First-principles data

PBEsol gives the (100) facet of ordered Cd0.4Zn0.6S (space group C2, monoclinic) (4.4 Å film) an electron affinity of 5.00 eV.

r2SCAN gives the (010) facet of Ge1 N1 Sr2 Zn1 (space group P2_1/m, monoclinic) (5.6 Å film) a work function of 2.58 eV.

r2SCAN+D3(BJ) predicts that a neutral Se vacancy (site 2 of 2) in Sc6PtP2Se3 (space group P-1) (36-atom cell, from the pure elements) has a defect formation energy of 4.71 eV.

r2SCAN predicts that the point defect Sb_Bi in Bi1 La5 Rh2 (space group Fmmm, orthorhombic) (1 in 4) (remark: doubtful: the k-mesh, or the interpolation on it, may be too coarse) has a lattice constant a of 11.51 Å and a lattice constant b of 11.65 Å.

PBEsol predicts that Ag1 Ba1 Ga3 Hg1 (space group P6_3/mmc, hexagonal) has an energy of formation of -0.30 eV per atom.

r2SCAN gives Ca2 O4 Sn1 (space group Imma, orthorhombic) a lattice constant a of 6.476 Å, a lattice constant b of 6.646 Å and a lattice constant c of 9.519 Å.

MACE-MPA-0 (machine-learned potential) gives Al3 Ga3 N7 Sc1 (space group R3m, rhombohedral) an elastic constant C44 of 109.4 GPa and a Poisson's ratio (Hill average) of 0.259.

PBEsol predicts that the neutral point defect Va_Ni in Al4 Ni1 Y1 (space group P2_1/m, monoclinic) (24-atom cell) has a density of states within about 0.4 eV of the Fermi level of 0.342 states/eV per atom.

LDA gives the (110) facet of Ge1 O1 Zr3 (space group Cmcm, orthorhombic) (6.7 Å film) a work function of 3.68 eV.

BEEF-vdW gives a neutral Ba-on-Ca antisite in Ba9SrCa2 (space group P4/mmm) (24-atom cell) a density of states within about 0.4 eV of the Fermi level of 1.507 states/eV per atom.

r2SCAN predicts that the (010) facet of ordered In0.4Al0.6P0.8Sb0.2 (space group Cm, monoclinic) (6.1 Å film) has an electron affinity of 4.80 eV.

r2SCAN gives the (10-10) surface of La3CoGa3Ge2 (space group P-62m) (18.6 Å film) a mean distance to the nearest neighbour of 2.664 Å, a distance between the film's outermost nuclei of 17.35 Å and a shortest distance between two atoms of 2.455 Å.

SevenNet-0 (machine-learned potential) gives Ag1 Rh2 Zn3 (space group P4/mmm, tetragonal) an elastic constant C44 of 34.46 GPa, a Poisson's ratio (Hill average) of 0.400, a longitudinal speed of sound in a polycrystal of 3.880 km/s, a transverse speed of sound in a polycrystal of 1.583 km/s and an elastic Debye temperature of 217.4 K.

r2SCAN gives a neutral Ti vacancy (next to 8 Ti) in Ti3Ir (space group Fm-3m) (32-atom cell, Ir-rich) a defect formation energy of -0.37 eV.

r2SCAN gives the neutral point defect Va_Al (5-fold site) in Ag4 Al3 Sr2 Zn1 (space group P-4m2, tetragonal) (40-atom cell, from the pure elements) a defect formation energy of 0.68 eV.

HISS predicts that the (100) surface of CoPdNi2 (space group I-4m2) (7.1 Å film) (remark: doubtful: the cells may be in different spin or electronic states, so their differences needn't come from the stated change) has a density of states within about 0.2 eV of the Fermi level of 0.240 states/eV per atom, a spin polarisation near the Fermi level of -20.55 % and a largest spin moment on one atom of 1.998 μB.

r2SCAN predicts that a neutral Ir-on-Ni antisite (4-fold site) in Y2IrNi3As4 (space group P-4m2) (30-atom cell) has a mean outward shift of the defect site's first shell of neighbours of 0.110 Å and a largest shift of a host atom of 0.184 Å.

PBEsol predicts that a film with its surfaces parallel to the (11-20) planes of C1 Ge3 (about 7 Å thick ({110} on the underlying cubic axes)) has a lattice constant a of 6.282 Å, a lattice constant b of 12.24 Å, a mean distance to the nearest neighbour of 2.077 Å and a height between the outermost atoms of 6.856 Å.

PBEsol predicts that the point defect Hf_Ti in Ni4 Ti3 (space group R-3, rhombohedral) (1 in 12) has a substitution energy of -0.10 eV.

HISS gives the (11-20) facet of ordered Sn0.2Ge0.8Se0.8Te0.2 (space group R3m, rhombohedral) (6.0 Å film) a calculated smallest direct gap of 1.413 eV.

r2SCAN gives the (100) facet of Al3 Ga1 La1 (space group I4mm, tetragonal) (4.3 Å film) a surface energy of 1.05 J/m².

HSE06 predicts that the (010) surface of PbSnSSe (space group P21/m) (8.4 Å film) has a mean distance to the nearest neighbour of 2.688 Å, a distance between the film's outermost nuclei of 6.562 Å and a shortest distance between two atoms of 2.606 Å.

HSE06 gives the (100) facet of Ir2 Si2 U1 (space group P4/nmm, tetragonal) (8.1 Å film) (remark: not the ground state) a density of states within about 0.2 eV of the Fermi level of 0.410 states/eV per atom, a spin polarisation near the Fermi level of -16.22 % and a largest spin moment on one atom of 2.096 μB.

r2SCAN+rVV10 gives the (11-20) facet of Cr1 Cs1 Se2 (space group R-3m, rhombohedral) (9.6 Å film) a largest spin moment on one atom of 3.202 μB.